DFT results

crystal & symmetry & case & theory & result \\
\hline
MgCuSb & Cmc2_1 & point defect Li_i (q = 0), supercell of 24 atoms & HSE06 & mean density of states in a window of roughly ±0.4 eV centred on EF 0.147 states/eV per atom \\
Ta2Ru5Co & P4/mmm & point defect V_Ru (q = 0) (next to 8 Ru and 4 Ta), supercell of 32 atoms & PBEsol & mean density of states in a window of roughly ±0.4 eV centred on EF 1.112 states/eV per atom \\
infinite-layer CaCuO2 & - & point defect Fe_Ca, substituted fraction x = 1/8 & r2SCAN & mean density of states in a window of roughly ±0.4 eV centred on EF 0.218 states/eV per atom; spin polarisation of the electronic states near the Fermi level -9.29 %; total magnetic moment per cell 4.75 μB; max. atomic spin moment ms 4.007 μB \\
Cu9Al2In & Immm & - & r2SCAN & mean density of states in a window of roughly ±0.4 eV centred on EF 0.254 states/eV per atom; Hill-averaged shear modulus GH 40.84 GPa; Hill Young's modulus EH 111.8 GPa; max. Γ phonon freq. (computed cell) 309.8 cm^-1; ΔH_mix relative to Cu3Al (Fm-3m) and Cu3In (Fm-3m) 3.212 meV per atom; Poisson's ratio (Voigt–Reuss–Hill average) 0.369 \\
Sn5HgSe6 & C2/m & point defect V_Se (q = 0) (site 1 of 2), supercell of 36 atoms & GAM & mean density of states in a window of roughly ±0.4 eV centred on EF 0.199 states/eV per atom \\
TaNbW2Se8 & P3m1 & neutral Se vacancy (site 2 of 8), 36-atom cell & r2SCAN+rVV10 & mean density of states in a window of roughly ±0.4 eV centred on EF 0.385 states/eV per atom \\
SrIrZnSn & R3m & - & HSE06 & mean density of states in a window of roughly ±0.4 eV centred on EF 0.337 states/eV per atom \\
TaAu4 & I4/mmm & point defect Nb_Ta, substituted fraction x = 1/5 & vdW-DF-C09 & mean density of states in a window of roughly ±0.4 eV centred on EF 0.470 states/eV per atom \\
ω-WB2 & - & point defect Pd_W, doped with 25% palladium & PBEsol & mean density of states in a window of roughly ±0.4 eV centred on EF 0.239 states/eV per atom \\
MgZr5In6 & P-1 & point defect In_i (q = 0), supercell of 24 atoms & r2SCAN+SOC & mean density of states in a window of roughly ±0.4 eV centred on EF 0.511 states/eV per atom \\
ordered Hf3.5Zr0.5N3 & Pm & point defect O_i (q = 0), supercell of 28 atoms & HSE03 & mean density of states in a window of roughly ±0.4 eV centred on EF 0.277 states/eV per atom \\
AlB2-type VB2 & P6/mmm & Br substituting for B, 1 in 16 & r2SCAN & mean density of states in a window of roughly ±0.4 eV centred on EF 0.457 states/eV per atom \\
Ba2Pd6SiP & R-3m & point defect Si_Pd (q = 0), supercell of 30 atoms & r2SCAN+SOC & mean density of states in a window of roughly ±0.4 eV centred on EF 0.352 states/eV per atom \\
ScCoGa3 & Pm-3m & - & HSE06 & mean density of states in a window of roughly ±0.4 eV centred on EF 0.298 states/eV per atom \\
Mg6VCrO8 & P4/mmm & neutral O vacancy (next to 2 Cr and 4 Mg), 32-atom cell & r2SCAN+rVV10 & mean density of states in a window of roughly ±0.4 eV centred on EF 0.046 states/eV per atom; spin polarisation of the electronic states near the Fermi level 95.44 %; total magnetic moment per cell 2 μB; max. atomic spin moment ms 3.322 μB \\
ordered ScAs0.25Sb0.75 & Cmmm & point defect Se_Sb (site 2 of 2), substituted fraction x = 1/12 & PBEsol & mean density of states in a window of roughly ±0.4 eV centred on EF 0.235 states/eV per atom \\